Calculated properties

We ran r2SCAN on NbPt6Ga (space group P4/mmm, tetragonal) (remark: metallic, and in good metals electrons carry most of the heat) and found that its bulk over shear modulus is 2.78, its longitudinal sound speed is 4.52 km/s, its transverse sound speed is 2.23 km/s, its mean sound speed is 2.50 km/s, its Debye temperature is 299 K and its minimum lattice thermal conductivity is 0.81 W/(m K).

When C36 NbZn2 (space group P63/mmc, hexagonal) is calculated with r2SCAN, the unscreened plasma energy of free electrons is 2.50 eV, the lowest plasmon is 15.90 eV, the plasmonic quality −ε1/ε2 at 633 nm is 0.04, the sunlight absorbed by an opaque piece is 41 %, the daylight through a 10 nm film is 23 % and the width of hyperbolic range is 0.00 eV.

When Ce2SCl4 (space group C2/c, monoclinic) is calculated with r²SCAN+U shifted to the HSE06 gap, the onset of direct absorption at 1 per μm is 4.14 eV, the computed onset above band gap is 0.02 eV, the onset of direct absorption at 10 per μm is 5.58 eV, the direct absorption at 589 nm is 0.00 per μm and the efficiency of an ideal solar cell 0.5 μm thick by direct absorption is 0.0 %.

When Mn6AlSi (space group P4/mmm, tetragonal) is calculated with r2SCAN, the elastic constant (C11) is 163 GPa, the elastic constant (C12) is 77.9 GPa, the elastic constant (C13) is 68.8 GPa, the elastic constant (C33) is 200 GPa, the elastic constant (C44) is 111 GPa and the elastic constant (C66) is 104 GPa.

When Ca3CdN (space group Pm-3m, cubic) is calculated with r2SCAN, the electrons per atom (filled shells, Cd 4d) is 10, the band centre from the valence band top (filled shells, Cd 4d) is -8.62 eV, the electrons per atom (filled shells, N 2p) is 4.9 and the band centre from the valence band top (filled shells, N 2p) is -1.65 eV.

When PuWC2 (space group Pnma, orthorhombic) is calculated with r2SCAN, the states at the Fermi level per eV per atom of its element (Pu 6d) is 0.053, the states at the Fermi level per eV per atom of its element (Pu 5f) is 0.52, the states at the Fermi level per eV per atom of its element (W 5d) is 0.15 and the states at the Fermi level per eV per atom of its element (C 2p) is 0.040.

We ran r2SCAN on Sc2CoNi (space group P4/mmm, tetragonal) and found that its interband ε2 (0.5 eV) is 11, its interband ε2 (0.75 eV) is 11, its interband ε2 (1 eV) is 13, its interband ε2 (1.25 eV) is 17, its interband ε2 (1.5 eV) is 16 and its interband ε2 (2 eV) is 12.

When MnICl3 (space group P21/c, monoclinic) is calculated with r²SCAN+U+rVV10, the mean Bader charge (Mn) is 1.56 e, the mean Bader charge (I) is 0.21 e and the mean Bader charge (Cl) is -0.59 e.

When Rb2NaPuCl6 (space group P21/c, monoclinic) is calculated with r²SCAN+U, the electrons per atom (filled shells, Rb 4p) is 6.0, the band centre from the valence band top (filled shells, Rb 4p) is -10.10 eV, the electrons per atom (filled shells, Pu 6d) is 1.8, the electrons per atom (filled shells, Pu 5f) is 5.2, the band centre from the valence band top (filled shells, Pu 5f) is -0.54 eV and the electrons per atom (filled shells, Cl 3p) is 5.6.

When ZrRuAu2 (space group P4/mmm, tetragonal) is calculated with r2SCAN, the resistivity times mean free path along worst axis is 47.3 ×10⁻¹⁶ Ω m².

We ran r²SCAN+rVV10 on BaAgPS4 (space group I-4, tetragonal) and found that its volume is 28.1 Å³ per atom.

We ran r²SCAN+U on Cr(SeO3)F (space group P-1, triclinic) and found that its energy above hull is 0.0 meV/atom and its density is 4.47 g/cm³.